We ran HSEsol on Ge3 Os4 Si1 in R3 (remark: doubtful: it includes the strain energy of another functional's geometry) and found that its energy of mixing from OsGe and OsSi in the P213 structure is 9.173 meV/atom.